## Al₄GaTi₂Ge(100) surface (C2/m)
DFT (r2SCAN) results
surface energy: 1.6 J/m2

## NbP (P-6m2)
DFT (r2SCAN) results
density: 6.42 g/cm³
energy above competing phases: 11 meV/atom
cohesive energy: 6.01 eV/atom
states at Fermi level: 0.19 per eV per atom
expt.: NbP (α): density = 6.4 g/cm³ (X-ray)

## PdSrS₂ (I4₁/amd)
DFT (r2SCAN) results
net magnetic moment: 0.0 μB/atom

## Mg₂CaP₂ (P3̄m1)
hybrid DFT (HSE06) results
formation energy: -1.1 eV/atom

## Tb2Ge2O7 (Fd-3m)
DFT (r2SCAN) results
density: 7.77 g/cm³
energy above competing phases: -40 meV/atom

## CrSb₂O₆ (P3̄)
r²SCAN+U results
largest atomic moment: 2.37 μB
magnetisation: 0.00 T
lead of parallel spins over the best other order: -4 meV per magnetic atom

## AgBO₂(130) surface (Cc)
DFT (r2SCAN) results
remark: may be polar
surface energy: 0.6 J/m2

## Sn₃Ti₂HfB₂O₉N₂ (P312)
hybrid DFT (HSE06) results
calculated least direct gap: 2.81 eV
calculated band gap with spin-orbit coupling: 2.39 eV

## Cs3Ga2AsSe3 (Pnma), (101) surface
r²SCAN+rVV10 results
remark: about 0.5 eV more on a face of like energy
semilocal ionisation energy: 2.86 eV
semilocal electron affinity: 1.08 eV

## GaInSe₃(101̄7) surface (R3m)
r²SCAN+rVV10 results
remark: may be polar
surface energy: 0.5 J/m2

## Sn₁₉Mn₁₈Sc₃ (C2/m)
DFT (r2SCAN) results
volume: 19 Å³/atom

## Cd₂Mg₂OF₆ (Fd3̄m)
r²SCAN+rVV10 results
density: 5.16 g/cm³
energy above competing phases: -24 meV/atom
cohesive energy: 4.37 eV/atom

## BiSc₃N (Cmcm)
DFT (r2SCAN) results
remark: the magnetic order is undecided
largest atomic moment: 0.11 μB
magnetisation: 0.04 T
size of the spin polarisation at Fermi level: 24 %

## In₇GdSe₁₉S (P2₁)
r²SCAN+rVV10 results
bulk modulus: 17 GPa

## AcTe(100) surface (Fm3̄m)
r²SCAN+rVV10 results
work function: 2.6 eV

## Bi₃Ba₅ (P6₃/mcm)
r²SCAN+rVV10 results
density: 6.18 g/cm³
energy above competing phases: -42 meV/atom
cohesive energy: 3.50 eV/atom
expt.: density = 6.31 g/cm³ (Mn5Si3 type, X-ray diffraction)

## Cd₂Ir₅SiB₂ (P4/mbm), interstitial H atom
DFT (r2SCAN) results
binding energy of one added H atom: -1.00 eV
volume that one added H atom takes up: 3.9 Å³
change of the cell's net moment with one H atom added: 0.00 μB

## YGeTe₃ (P3̄1m)
DFT (r2SCAN) results
volume: 35 Å³/atom

## SnIn₁₀MgTe₁₂Se₆ (P1), interstitial Ag atom
r²SCAN+rVV10 results
remark: may include the filling of a band
binding energy of one added Ag atom: -0.05 eV

## B₄C (Cm)
the study of doping limits (r²SCAN, against HSE06's band edges) results
n-type doping limit below the conduction-band bottom: 2.33 eV
p-type doping limit above the valence-band top: -0.58 eV

## IrAg₃₂O₁₆N₁₅S₈ (P1)
r²SCANh results
calculated band gap: 1.8 eV

## VScO₄ (Cmcm)
DFT (r2SCAN) results
shear modulus: 50 GPa
Young's modulus: 128 GPa

## OsBeSi (Ama2)
DFT (r2SCAN) results
net magnetic moment: 0.0 μB/atom

## CsTh2As3 (P-3m1)
r²SCAN+rVV10 results
bulk modulus: 51 GPa

## TaAg₃O₄ (I4̄3m)
hybrid DFT (HSE06) results
calculated least direct gap: 1.24 eV
calculated band gap with spin-orbit coupling: 1.23 eV

## Y₂Sr₃Ge₃O₁₂ (Ia3̄d), Ga on the Ge site
the study of a defect (r²SCAN, against HSE06's band edges, with one trapped carrier's self-interaction removed) results
dopant's formation energy in mid-gap: 0.33 eV

## Cd₃Cs₂TeS₃ (Pna2₁), Li on the Cd site
r²SCAN+rVV10, against HSE06's band edges results
defect's donor level, below the conduction-band bottom: 1.87 eV
defect's acceptor level, above the valence-band top: 0.96 eV
defect's deepest level, from the nearer band edge: 0.96 eV

## In₂Cs₂SiSe₆ (I4/mcm)
hybrid DFT (HSE06) results
net magnetic moment: 0.0 μB/atom

## CrTa₄₈Si₁₅ (P1)
DFT (r2SCAN) results
remark: the magnetic order is undecided
largest atomic moment: 2.20 μB
size of the spin polarisation at Fermi level: 1 %
lead of parallel spins over the best other order: 1 meV per magnetic atom

## Al₅Ga₃O₁₂ (C2/m)
hybrid DFT (HSE06) results
volume: 10 Å³/atom

## ZnCdGe₂N₄ (I4̄)
DFT (r2SCAN) results
formation energy: -0.1 eV/atom

## ScNiBC (P4/nmm), (111) surface
the study of adsorption in HSE06 (starting from r²SCAN's structures) results
adsorption energy of H by HSE06: -0.85 eV
adsorption energy of CO by HSE06: -1.64 eV
adsorption energy of H less that of CO by HSE06: 0.79 eV